GGA-PBEsol predicts that iridium at the platinum position in FePtPd₂Ni₄ [P4mm, no. 99] (1 in 4) has an average DOS within approximately ±0.4 eV of the Fermi level of 1.225 states/eV per atom, a spin polarization near the Fermi level of -37.72 %, a net spin magnetic moment per cell of 25.51 μ_B and a maximum local spin moment of 2.945 μ_B.

GGA-PBEsol gives the (10-10) surface of In3AlGa2P3As3 [P31m] (18.5 Å film) an EA of 4.14 eV.

PET-OMat-S (machine-learned potential) gives Ga₂AsBi [P3m1, no. 156] a heat of formation of -0.08 eV/atom.

r²SCAN gives the MgYTl(101̄0) surface [P6̄2m, no. 189] (6.5 Å film) (remark: doubtful: it includes the strain energy of another functional's geometry) a surface energy σ of 1.26 J m-2.

When NbC (Fm-3m) is measured, the mean surface energy is 2.35 J/m². LDA gives the NbC(101̄0) surface [P6₃/mmc, no. 194] (12.8 Å film) (remark: doubtful: it includes the strain energy of another functional's geometry) a surface energy σ of 2.41 J m-2.

PET-OMat-S+D3(BJ) (machine-learned potential) gives Ca₂SeTe [R3m, no. 160] a V/N of 38.5 A^3/atom.

MACE-MPA-0 (machine-learned potential) gives the neutral lutetium self-interstitial in LuIn₂GaO₆ [R3, no. 146] (40-atom cell, from the pure elements) an E_form of -0.70 eV.

GGA-PBEsol predicts that ZrGeSi [F222, no. 22] has a lattice parameter a of 5.136 angstrom, a unit cell dimension b of 8.724 angstrom, a c-axis length of 9.041 angstrom, a calculated density of 6.295 g/cm^3, a mean nearest-neighbour distance of 2.683 angstrom and a shortest interatomic distance d_min of 2.666 angstrom.

r²SCAN predicts that a freestanding sheet of MoSeTe [Pmn2₁, no. 31] (2 layers) (remark: doubtful) has an E_vac − EF of 4.41 eV.

GGA-PBE gives indium at the silicon position (site 2 of 3) in SiC [Imm2, no. 44] (1 in 15) a lattice parameter a of 3.134 angstrom, a unit cell dimension b of 15.34 angstrom, a c-axis length of 4.693 angstrom, an average distance from the dopant site to its 3 nearest neighbors of 2.238 angstrom and a lattice volume change on a per-atom basis of 2.386 %.

GGA-PBEsol gives GeSiO4 [C2221] a calculated largest eigenvalue gap in the neighborhood of the Fermi level of 4.201 eV and a calculated highest occupied to lowest unoccupied eigenvalue gap of 4.201 eV.

GGA-PBEsol predicts that the (100) surface of LiGaO2 [Pna21] (13.5 Å film) has an EA of 3.73 eV.

GGA-PBE predicts that the MoNiSi(1 1 0) surface [F4̄3m, no. 216] (7.9 Å film) has an average DOS within approximately ±0.2 eV of the Fermi level of 1.078 states/eV per atom, a spin polarization near the Fermi level of 32.27 % and a maximum local spin moment of 0.748 μ_B.

rev-vdW-DF2 gives a sheet of CrCl3 [C2/m] (2 layers) a net magnetization of 0.75 μB per atom.

r²SCAN predicts that a neutral vacant nitrogen site (site 3 of 5) in Ga₄Al₂N₅P [P3m1, no. 156] (36-atom cell) has an average outward displacement of the defect's nearest neighbors of -0.160 angstrom and a displacement d_max of the most displaced host atom of 0.512 angstrom.

LDA gives the YAgF₄(112̄0) surface [R3̄m, no. 166] (7.9 Å film) an EA of 3.74 eV.

HSE06+D3(BJ) predicts that a freestanding sheet of Sb₄Se₃Te₃ [C2/m, no. 12] (2 layers) has an EA of 4.53 eV.

r²SCAN predicts that silver at the platinum position (site 1 of 3) in Y₃Pt₄ [R3̄, no. 148] (1 in 16) has a lattice parameter a of 13.24 angstrom, a c-axis length of 5.704 angstrom, an average distance from the dopant site to its 8 nearest neighbors of 2.925 angstrom and a lattice volume change on a per-atom basis of 0.499 %.

GGA-PBEsol gives ZrTiSi2 [Pmn21] a lattice parameter a of 3.699 angstrom, a unit cell dimension b of 6.696 angstrom and a c-axis length of 5.137 angstrom.

revPBE gives the HfSnO₄(0 1 0) surface [P2₁/m, no. 11] (6.9 Å film) (remark: doubtful: it includes the strain energy of another functional's geometry) a surface energy σ of 0.86 J m-2.

PET-OMAD-S+D3(BJ) (machine-learned potential) predicts that Cs₁₂Bi₃Sb [Pm3̄m, no. 221] has a heat of formation of -0.47 eV/atom.

GGA-PBE gives the CoNiF₄(0 1 0) surface [Cmmm, no. 65] (6.7 Å film) an E_vac − EF of 5.99 eV.

r²SCAN gives SnHfGe₂ [R3m, no. 160] (remark: doubtful: the gap is so narrow that the bands may be crossed or inverted) a calculated bandgap energy of 0.11 eV.

GGA-PBE predicts that the HfCoNiSi₂(1 0 0) surface [I4̄m2, no. 119] (7.5 Å film) has an average DOS within approximately ±0.2 eV of the Fermi level of 0.775 states/eV per atom.

PBE0+D3(BJ) predicts that the ZnSnO₃(0 0 1) surface [C2/m, no. 12] (22.9 Å film) has an ionization potential (IP) of 9.17 eV.

GGA-PBEsol gives LuFeGaO₄ [R3m, no. 160] a maximum local spin moment of 3.606 μ_B.

SevenNet-l3i5 (machine-learned potential) predicts that Ga5N2PSbAs [Cm] has a heat of formation of -0.07 eV/atom.

r²SCAN gives Cu₃Al [Pmmm, no. 47] an average DOS within approximately ±0.4 eV of the Fermi level of 0.273 states/eV per atom.

LDA gives zinc-blende MnN [F-43m] an average DOS within approximately ±0.4 eV of the Fermi level of 0.916 states/eV per atom.

r²SCAN+D3(BJ) predicts that Sb₈S₆Te₅Se [Pm, no. 6] has an electron band mass of 0.29 m_e.

r²SCAN+rVV10 gives a neutral vacant lead site in Pb₂ZrTiO₆ [P4mm, no. 99] (30-atom cell) a calculated largest eigenvalue gap in the neighborhood of the Fermi level of 1.722 eV and a calculated highest occupied to lowest unoccupied eigenvalue gap of 1.052 eV.

GGA-PBEsol predicts that carbon at the nitrogen position (site 3 of 4) in GeSi₂N₄ [P2₁/m, no. 11] (1 in 16) has a net spin magnetic moment per cell of 1 μ_B and a maximum local spin moment of 0.229 μ_B.